We ran DFT-PBEsol on N2SZr2 in P-3m1, trigonal (under biaxial strain of +2.4% in the (11-20) plane) and found that its electron effective mass is 0.42 m_e.

When Bi2Ge2Te5 in Cm, monoclinic (under biaxial strain of +1% in the (010) plane) is calculated with DFT-PBE, the lattice constant a is 13.96 Å, the lattice constant b is 6.190 Å, the lattice constant c is 9.859 Å, the density is 6.484 g/cm³, the mean distance to the nearest neighbour is 2.876 Å and the shortest distance from Bi to its first shell of neighbours is 2.957 Å. When unstrained Bi2Ge2Te5 (trigonal, P-3m1) is measured, the density is 7.244 g/cm³ (calculated from lattice parameters).

When Ca2SrP2O8 in R-3m (+3.6% uniaxial strain along [0001]) is calculated with DFT-PBEsol, the volume is 11.9 Å³/atom.

We ran DFT-PBEsol on CGe2O6 in C222, orthorhombic (fixed Si2CO6 cell) and found that its mean distance to the nearest neighbour is 1.504 Å and its mean distance from the Ge site to its 4 nearest neighbours is 1.694 Å.

When AuSb2Sn2 in C222, orthorhombic is calculated with DFT-r2SCAN, the lattice constant a is 6.406 Å, the lattice constant b is 12.40 Å, the lattice constant c is 6.654 Å, the density is 8.518 g/cm³, the mean distance to the nearest neighbour is 2.832 Å and the shortest distance from Sb to its first shell of neighbours is 2.832 Å.

We ran DFT-PBE on a nanosheet of MoNb2ReS7Se (remark: doubtful) and found that its work function is 5.37 eV.

We ran DFT-r2SCAN on Laves phase Bi2Cs in Fd-3m, cubic (fixed RbBi2 cell) and found that its theoretical band gap is 0.00 eV. Experimentally, unstrained Bi2Cs (Fd-3m) has a band gap of 0 eV (a metal, no gap).

We ran r2SCAN+rVV10 on thortveitite-type O7Si2Y2 and found that its transverse speed of sound in a polycrystal is 3.901 km/s and its elastic Debye temperature is 554.0 K.